Calculated properties

LC-ωPBE-D3(BJ)/SMD//B3LYP-D4 gives the Si(OH)3-Ge(SiH3)3 + HO2⁻ reaction in aqueous solution (Si–Ge bond oxidation, SiGe cluster model) (with 3 extra water molecules treated explicitly, 1 mol L⁻¹ etchant, oxidation via a multistep mechanism) (remark: this method missed its lab check) a Gibbs energy of the reactant complex relative to the separated reactants (25 °C) of 2.7 kJ/mol, a Gibbs energy of the first transition state relative to the separated reactants (Si-O forms, 25 °C) of 33.4 kJ/mol, a Gibbs energy of the first intermediate relative to the separated reactants (adduct, 25 °C) of 6.0 kJ/mol, a Gibbs energy of the second transition state relative to the separated reactants (Si-Ge breaks, 25 °C) of 23.9 kJ/mol, a Gibbs energy of the second intermediate relative to the separated reactants (with the bond broken and a new group on the center, 25 °C) of -26.4 kJ/mol and a Gibbs energy of the third transition state relative to the separated reactants (Ge-O forms and O-O breaks, 25 °C) of 34.5 kJ/mol.
rev-vdW-DF2 predicts that the band of the rock of CH3 bonded to N (the 4th highest in wavenumber of 4 such; 3 modes per cell) at the reacting site after the step Hf-O-H* + SiH(NMe2)3 → Hf-O-SiH(NMe2)2* + HNMe2 (earlier: HfCl4 binds at O-H and loses Cl as HCl, then H2O replaces the grafted group's Cl with OH, releasing HCl (three times)) on α-cristobalite SiO2(101) with a single-silanol density of 4.9 nm⁻² (cell covering 1.6 square nanometres) (remark: such values missed their lab check in r2SCAN+rVV10; the product may have lower forms) has a harmonic wavenumber (intensity-weighted mean) of 1069 cm-1.
HSE06 on r2SCAN geometries predicts that an O atom (bonded to 1 In and 2 Ga at 1.81 to 2.14 Å) in amorphous oxide of In and Ga in the atomic ratio 1:5 (undefected host, quenched structure no. 3) (remark: such values missed their lab check; a learned potential made the glass) has a quadrupole coupling C_Q of ¹⁷O of 5.00 MHz.
PBEsol (partly with r2SCAN force constants) + T-matrix and Boltzmann transport gives Cr_C in 3C-SiC (defect charge +2, 2S = 2, off-center Cr (vacancy-interstitial-like geometry), n_def = 1×10²⁰ cm⁻³, phonon-carrier scattering not included) (remark: the same calculation in r2SCAN missed its lab check on dopants that give free carriers; the defect's scattering is probably a little low; leaves out scattering by the defect's spin or reorientation; may not be converged in the phonon mesh; from a small supercell, whose images affect the defect strongly; the force constants are rough; sensitive to a small gap between the defect's levels) a reduction of the lattice thermal conductivity at 300 K of 74 % and an added thermal resistivity at 300 K of 5.9 m K/kW.